{"compound": "orthorhombic ScRh2Sn2", "space_group": "Pmmn", "system": "(010) surface plane", "method": "r²SCAN", "surface energy γ [J/m²]": 1.14}